{"compound": "a-Ga2O3", "system": "Ga atom (with a share of the trapped electrons; neighbours O at 1.88, 1.96 and 2.02 Å; nearest metal Ga at 2.51 Å; 1.89 Å from the defect) at an O vacancy (charge 0; the missing O was bonded to 3 Ga; nearest metals Ga at 1.2 Å, Ga at 1.9 Å, Ga at 2.5 Å, Ga at 3.3 Å and Ga at 3.4 Å)", "method": "HSE06 on r²SCAN geometries", "remark": "such values missed their lab check; a learned potential made the glass; includes a lasting rearrangement of the glass; the sign means little, as η is near 1", "C_Q(⁷¹Ga) [MHz]": 30.9, "asymmetry parameter of the nuclear quadrupole interaction": 0.98}
{"compound": "SrF2(111) surface", "system": "reaction Sr* + 2 F* + 2 Al(CH3)3(g) → Sr vacancy + Sr(CH3)2(g) + 2 AlF(CH3)2(g) at a top Sr atom (originally bonded to 7 F), periodic surface cell, 1.29 nm² in area", "method": "r²SCAN+rVV10", "remark": "this method missed its lab check on which materials etch", "total reaction energy per atom removed [eV]": 8.11}
{"compound": "gaseous AlMe2(AsH3)⁻", "system": "singlet, anion of: (arsine)dimethylaluminium", "method": "B2GP-PLYP-D3(BJ)//ωB97X-D3(BJ)", "relative electronic energy of the triplet (singlet = 0) [eV]": 0.38}
{"compound": "the third transition state in the aqueous cleavage of the Si-H bond of Si(GeH3)2(OH)-H (a cluster model of SiGe) by OH⁻", "system": "3 further explicit waters, etchant at 1 mol/L, associative path; at this point: H transfer", "method": "B3LYP-D4/C-PCM", "Si–H(leaving group) distance [Å]": 3.392, "imaginary frequency magnitude [1/cm]": 1020}